{"formula": "B4SbAs3", "sg": "P-43m", "xc": "DFT-PBE", "double refraction (ne − no)": 0.000}
{"formula": "ZnCdRh4O8", "sg": "F-43m", "xc": "DFT-PBEsol", "double refraction (ne − no)": 0.000}